Computed values

Compound & Symmetry & Functional & Result \\
\hline
InSI & P21/c, No. 14 & r2SCAN+rVV10 & electron mass within layers 0.30 m_e; electron density of states mass 0.29 m_e; effective density of conduction states at 300 K 3.9e+18 per cm³; distance to the next conduction band 0.06 eV; hole mass 1.8 m_e; hole mass within layers 1.6 m_e \\
ordered GeSe0.75S0.25 & P-1, No. 2 & r2SCAN+rVV10 & electron mass within layers 1.0 m_e; electron density of states mass 0.70 m_e; effective density of conduction states at 300 K 1.5e+19 per cm³; distance to the next conduction band 0.26 eV; hole mass 1.0 m_e; hole mass within layers 1.5 m_e \\
Bi2InS4F & C2/m, No. 12 & r2SCAN meta-GGA & electron mass within layers 0.84 m_e; electron density of states mass 1.2 m_e; effective density of conduction states at 300 K 3.3e+19 per cm³; distance to the next conduction band 0.66 eV; hole mass 1.3 m_e; hole mass within layers 1.4 m_e \\
SnSeS & Pmn21 & r2SCAN+rVV10 & electron mass within layers 0.32 m_e; electron density of states mass 0.46 m_e; effective density of conduction states at 300 K 7.7e+18 per cm³; distance to the next conduction band 0.00 eV; hole mass 0.83 m_e; hole mass within layers 0.61 m_e \\
C13H12Br2N4OPb & P-1, No. 2 & r2SCAN+rVV10 & electron mass within layers 2.9 m_e; electron density of states mass 5.2 m_e; effective density of conduction states at 300 K 3e+20 per cm³; distance to the next conduction band 0.02 eV; hole mass 5.0 m_e; hole mass within layers 7.5 m_e \\
CdNpCl6 & C2/m, No. 12 & r2SCAN+rVV10 & electron mass within layers 25 m_e; electron density of states mass 15 m_e; effective density of conduction states at 300 K 1.4e+21 per cm³; distance to the next conduction band of its spin 0.00 eV; hole mass 21 m_e; hole mass within layers 20 m_e \\
C4H7CdN3O6S & P-1 & r2SCAN+rVV10 & electron mass within layers 11 m_e; electron density of states mass 12 m_e; effective density of conduction states at 300 K 1.1e+21 per cm³; distance to the next conduction band 0.03 eV; hole mass 3.2 m_e; hole mass within layers 3.5 m_e \\
NaUCl4 & C2/m, No. 12 & r2SCAN+rVV10 & electron mass within layers 2.2 m_e; electron density of states mass 1.5 m_e; effective density of conduction states at 300 K 4.7e+19 per cm³; distance to the next conduction band of its spin 0.50 eV; distance to the conduction bottom of the other spin 0.67 eV; hole mass 9.9 m_e \\
SnSO4 & P-1, No. 2 & r2SCAN+rVV10 & electron mass within layers 2.2 m_e; electron density of states mass 2.0 m_e; effective density of conduction states at 300 K 7.3e+19 per cm³; distance to the next conduction band 0.18 eV; hole mass 1.0 m_e; hole mass within layers 1.5 m_e \\
ZrTe2Br2 & C2/m, No. 12 & r2SCAN+rVV10 & electron mass within layers 0.31 m_e; electron density of states mass 1.2 m_e; effective density of conduction states at 300 K 3.3e+19 per cm³; distance to the next conduction band 0.53 eV; hole mass 0.92 m_e; hole mass within layers 1.6 m_e \\
AlCrSe3 & P21/m, No. 11 & r2SCAN+rVV10 & electron mass within layers 2.5 m_e; electron density of states mass 3.3 m_e; effective density of conduction states at 300 K 1.5e+20 per cm³; distance to the next conduction band of its spin 0.30 eV; hole mass 1.6 m_e; hole mass within layers 1.1 m_e \\
MnScCl6 & C2 & r2SCAN+U+rVV10 & electron mass within layers 3.2 m_e; electron density of states mass 2.4 m_e; effective density of conduction states at 300 K 9.1e+19 per cm³; distance to the next conduction band of its spin 3.03 eV; distance to the conduction bottom of the other spin 2.58 eV; hole mass 2.3 m_e \\